r2SCAN predicts that monoclinic Li$_2$FePdO$_4$ [P2/m] has a total magnetic moment per atom of 0.00 μB per atom.
HSE06 gives cubic RaHfO$_3$ [Pm$\bar{3}$m] a total magnetic moment per atom of 0.00 μB per atom.
r2SCAN+U gives AgWF8 [Pm, #6] a total magnetic moment per atom of 0.00 μB per atom.
PBE predicts that LiLaPtPb [F-43m] has a total magnetic moment per atom of 0.00 μB per atom.
r2SCAN+U+rVV10 gives Cs3FeCl5 [P21/m] a total magnetic moment per atom of 0.00 μB per atom.
r2SCAN+rVV10 gives monoclinic KBiHfS$_4$ [P2$_1$/m] a total magnetic moment per atom of 0.00 μB per atom.
r2SCAN predicts that CsAgF6 [R-3m] has a total magnetic moment per atom of 0.00 μB per atom.
r2SCAN predicts that orthorhombic Ba$_2$MgO$_3$ [Cmc2$_1$] has a total magnetic moment per atom of 0.00 μB per atom.
r2SCAN predicts that tetragonal Lu$_5$Ni$_2$Bi [I4/mcm] has a total magnetic moment per atom of 0.00 μB per atom.
PBE gives D022 TaPd$_3$ [I4/mmm] a total magnetic moment per atom of 0.00 μB per atom.
r2SCAN+U predicts that orthorhombic Ba$_4$MnO$_5$ [Pmmn] has a total magnetic moment per atom of 0.00 μB per atom.
r2SCAN gives Zn2PtO4 [Imma] a total magnetic moment per atom of 0.00 μB per atom.
r2SCAN gives orthorhombic YCoSn [Pnma] a total magnetic moment per atom of 0.00 μB per atom.
PBE predicts that rhombohedral KIrSe$_2$ [R$\bar{3}$m] has a total magnetic moment per atom of 0.00 μB per atom.
r2SCAN+U gives rhombohedral NaV$_2$Cl$_6$ [R3] a total magnetic moment per atom of 0.56 μB per atom.
r2SCAN predicts that Zr2CuP [P21/m] has a total magnetic moment per atom of 0.00 μB per atom.
r2SCAN predicts that K3As7 [R3] has a total magnetic moment per atom of 0.00 μB per atom.
r2SCAN+rVV10 predicts that trigonal MnFeGe [P$\bar{3}$m1] has a total magnetic moment per atom of 0.53 μB per atom.
r2SCAN gives orthorhombic Lu$_2$HfO$_5$ [Cmcm] a total magnetic moment per atom of 0.00 μB per atom.
r2SCAN predicts that 3R-CaSi$_2$ has a total magnetic moment per atom of 0.00 μB per atom.
r2SCAN+rVV10 predicts that rhombohedral AgBiS$_2$ [R$\bar{3}$m] has a total magnetic moment per atom of 0.00 μB per atom.
r2SCAN gives orthorhombic Rb$_2$CdO$_2$ [Ibam] a total magnetic moment per atom of 0.00 μB per atom.
r2SCAN+rVV10 gives monoclinic Tl$_2$MnO$_4$ [C2/m] a total magnetic moment per atom of 0.00 μB per atom.
r2SCAN predicts that orthorhombic ordered Sr$_{0.5}$Ca$_{0.5}$Rh$_2$B$_2$ [F222] has a total magnetic moment per atom of 0.00 μB per atom.